When tetragonal Fe<sub>2</sub>Rh<sub>5</sub>Pt (I4/mmm, #139) ((001) biaxial strain, ε = +3%) is calculated with r²SCAN, the density of electronic states g(E) within roughly 0.2 eV on either side of the Fermi level is 0.778 states/eV per atom, the degree of spin polarisation around E<sub>F</sub> is -8.22 %, the largest on-site spin moment is 3.392 μ_B, the total energy per atom referenced to zero strain is 21.10 meV/atom and the mean in-plane stress σ<sub>∥</sub> (positive = tensile) is 7.926 GPa.